r²SCAN on r²SCAN+rVV10 geometries gives a surface O atom (bonded to Si, and to W of the adsorbate; 0.1 Å below the adsorbate-free surface's top heavy atom; one of 2 alike) beside the adsorbed product of the step O-H* + O-WF5* → (O)2WF4* + HF (earlier: WF6 binds at O-H and loses F as HF) on α-cristobalite SiO2 (101) with silanol number αOH = 4.9 nm⁻² (single silanols) (surface coverage 0.61 nm⁻²) (remark: the product may have lower forms) a ground-state q_Bader(O) of -1.29 e, a final-state partial charge on O from Bader analysis, including the charge of the core hole of -0.79 e and an initial-state O 1s CLS range over like atoms (max − min) of 0.05 eV.

DFT (r2SCAN) predicts that the Cu_i–N_O complex in baddeleyite-type hafnium oxide (0 charge state, on the oxygen site with 4 hafnium neighbors between 2.14 and 2.25 Å) has a Q_O (Bader, single atom at r = 5.3 Å from the defect centre) of -1.35 e.